Q: What does HSE06+rVV10 on r2SCAN+rVV10 geometries give for one Cu atom on free-standing monolayer h-BN with a four-atom hole (one B and its three neighbours) (remark: the same calculation in r2SCAN+rVV10 missed its lab check)?
A: The Eb at the lowest-energy site, relative to the free atom (positive = bound) is 1.49 eV and the energy relative to an adatom on the pristine sheet at its deepest site is -1.23 eV.

Q: What does rev-vdW-DF2 give for SiH2I2/NH-terminated TiN(111), NH filling the next N layer (coverage 1.08 per nm², reacted: split into SiH2 (on N) and 2 × I (unbound), 2 I-Si bonds opened) (remark: not checked against measurements; an idealized termination; other products may be lower)?
A: The reactive chemisorption energy, gas-phase reference (negative = exothermic) is -0.93 eV.

Task: estimate the DFT (PBEsol) result for (Zn, Hf)-codoped w-AlN with Zn on 16.7% and Hf on 16.7% of cation sites ((0001) growth plane, -3% biaxial strain, disorder represented by a single quasi-random Al32Zn8Hf8N48 supercell) (remark: not checked against measurements).
Answer: ε11^S (static, ⊥ c) 9.92 and static relative permittivity εr along c at constant strain 12.26

Q: What does harmonic transition-state theory on RPBE//rev-vdW-DF2 give for scission of CH3CH2CH2* into CH3CH2CH* and H* on the (100) face of the δ phase of Ni2Si terminated by Ni (axes b < a < c)?
A: The log10 of the forward rate constant in s⁻¹ at 200 °C is 6.3, the log10 of the forward rate constant in s⁻¹ at 300 °C is 7.5, the log10 of the forward rate constant in s⁻¹ at 400 °C is 8.3 and the log10 of the reverse rate coefficient in s⁻¹ per surface site at 300 °C, for unit coverages of the reacting species is 9.9.

Task: estimate the DFT (PBEsol) result for HfRuP (P-62m) (remark: not checked against measurements; the lattice has imaginary phonons at 295 K in one or more functionals).
Answer: aa component of the squared intraband plasma frequency, (ħω_p,aa)² 4.06 eV² and square of the intraband plasma energy along the c axis 20.0 eV²

Q: What does HSE06 (partly with r2SCAN force constants) + T-matrix and Boltzmann transport give for substitutional Cu on the Al site in B3 AlAs (1×10²⁰ cm⁻³ of defects in the -2 charge state, neglecting phonon-carrier scattering) (remark: the same calculation in r2SCAN missed its lab check on dopants that give free carriers)?
A: The lattice thermal conductivity at 300 K with defect scattering from the mass difference only is 68.7 W/m-K.

Task: estimate the RPBE + defect scattering theory result for Al3Y (P6_3/mmc, No. 194) (remark: not checked against measurements; this defect holds the excess only above a site fraction of about 1e-08 at 400 °C).
Answer: dilute-limit residual resistivity increase per at.% of excess Y, off-stoichiometry accommodated by Y antisites on the Al sublattice 44.9 uOhm cm

Task: estimate the DFT (PBEsol) result for ε1-Cu3Ge (Pmmn) (r2SCAN structure, axes a < c < b).
Answer: vF (Fermi-surface average) 9.21 ×10⁵ m/s